DFT results

* LaSeCl [Pnma]: SevenNet-l3i5 (machine-learned potential) average volume per atom 25.6 Å³/atom
* zirconium aluminum phosphide Zr6Al2P [P-62m]: DFT (r2SCAN) average volume per atom 20.5 Å³/atom
* Mn2GaGe [I4mm]: DFT (r2SCAN) average volume per atom 15.8 Å³/atom
* RbCaCl3 [R3c]: hybrid DFT (HSE06) average volume per atom 30.9 Å³/atom
* Hf2SnS5Se [Cm]: PET-OMat-S+D3(BJ) (machine-learned potential) average volume per atom 22.6 Å³/atom
* Sr-Ir-Pd compound Sr4IrPd [C2/c]: DFT (r2SCAN) average volume per atom 32.7 Å³/atom
* Ir3Zn [I4/mmm]: PET-OMAD-S (machine-learned potential) average volume per atom 13.8 Å³/atom
* niobium ruthenium germanide NbRuGe [P-6m2]: r²SCAN+D3(BJ)+SOC average volume per atom 15.1 Å³/atom
* Cs4N6BrCl [Cmmm]: DFT (r2SCAN) average volume per atom 27.1 Å³/atom
* tungsten iridium oxide WIrO4 [Cmmm]: DFT (PBEsol) average volume per atom 10.9 Å³/atom
* Sr-Ca-Rh compound SrCa3Rh [P-1]: DFT (r2SCAN) average volume per atom 36.0 Å³/atom
* ordered Sn0.8Ge0.2Te [I4]: PET-OMAD-S (machine-learned potential) average volume per atom 30.0 Å³/atom
* zirconium tin oxide Zr3SnO8 [P-43m]: hybrid DFT (HSE06) average volume per atom 11.1 Å³/atom
* barium sulfide Ba6S5 [C2/m]: DFT (PBEsol) average volume per atom 34.8 Å³/atom
* Y3Pt2Ga4 [C2/m]: DFT (r2SCAN) average volume per atom 20.0 Å³/atom
* ordered Ge0.5Si0.5O2 [Pmmm]: DFT (r2SCAN) average volume per atom 8.6 Å³/atom